At the HSE level, an O vacancy with added H near the interface of monoclinic HfO2(001) on amorphous SiO2 (0.6 Å into the amorphous SiO2 from interface 1) (remark: one site in one model; its rebonding leaves an atom further out short of a bond; this method missed its lab check) shows a transition level above valence band of monoclinic HfO2 (+1/-1) of 4.80 eV.